GeSi5 (Pmma), -1.6% uniaxial strain along [010] / WC (remark: doubtful: the k-points may have missed a band edge, or a crossing of bands) / calculated bandgap energy: 0.35 eV
orthorhombic potassium niobate, -1% biaxial strain in the (100) plane / HSE06@PBE / calculated bandgap energy: 3.67 eV
Ga5AlP6 (P3m1) / hybrid DFT (HSE06) / calculated bandgap energy: 2.19 eV
TaVSi4 (Amm2) / DFT-PBE / calculated bandgap energy: 0.00 eV
zinc-blende GaN (F-43m), -0.75% biaxial strain in the (001) plane / GW (G0W0@PBE) / calculated bandgap energy: 2.66 eV; vs experimental value: unstrained GaN (zincblende, F-43m): band gap 3.27 eV (direct)
ZnMg5O6 (P2/m), -3.6% uniaxial strain along [001] / DFT-PBE / calculated bandgap energy: 3.58 eV
NiSnPF (P4/mmm), at 4 GPa / LDA (VWN) / calculated bandgap energy: 0.00 eV
Ga2YLaSe6 (R32), at 15 GPa / DFT-PBE / calculated bandgap energy: 0.00 eV
InAl3NAs3 (Cm) / HSE06@PBE / calculated bandgap energy: 1.11 eV
Hg3S2Se (P3m1) / r2SCAN0+D4 / calculated bandgap energy: 0.65 eV
GeSc2S2Te2 (I-4m2) / DFT (r2SCAN) / calculated bandgap energy: 0.26 eV
W3NbS7Se (P3m1), -1% biaxial strain in the (0001) plane / r2SCAN+D3(BJ) / calculated bandgap energy: 0.00 eV